Simulation summary

Na3TaSe3S (Cm) / PBEsol / polycrystalline longitudinal sound velocity: 2.736 km/s / transverse acoustic velocity vT in polycrystalline form: 1.091 km/s / θD from the mean sound velocity: 117.5 K
Fr2Li2Hg2Te3Se (C2) / PBEsol / polycrystalline longitudinal sound velocity: 2.352 km/s / transverse acoustic velocity vT in polycrystalline form: 1.338 km/s / θD from the mean sound velocity: 139.5 K
Au2CuSn (Pm) / PBEsol / polycrystalline longitudinal sound velocity: 2.862 km/s / transverse acoustic velocity vT in polycrystalline form: 1.194 km/s / θD from the mean sound velocity: 153.8 K
InGa2Sb2P (Cmc21) / PET-OMAD-S (machine-learned potential) / polycrystalline longitudinal sound velocity: 4.058 km/s / transverse acoustic velocity vT in polycrystalline form: 2.241 km/s / θD from the mean sound velocity: 247.4 K
YIn2Sc3O6 (C2/m) / PBEsol / polycrystalline longitudinal sound velocity: 6.067 km/s / transverse acoustic velocity vT in polycrystalline form: 3.047 km/s / θD from the mean sound velocity: 407.2 K
TaNb5Te6 (P-62m) / PBEsol / polycrystalline longitudinal sound velocity: 4.955 km/s / transverse acoustic velocity vT in polycrystalline form: 2.756 km/s / θD from the mean sound velocity: 331.4 K
LiBaSrCuO4 (Pmmm) / PBEsol / polycrystalline longitudinal sound velocity: 5.378 km/s / transverse acoustic velocity vT in polycrystalline form: 2.895 km/s / θD from the mean sound velocity: 400.5 K
MgCdHgZnTe4 (Pm) / PBEsol / polycrystalline longitudinal sound velocity: 3.252 km/s / transverse acoustic velocity vT in polycrystalline form: 1.605 km/s / θD from the mean sound velocity: 168.3 K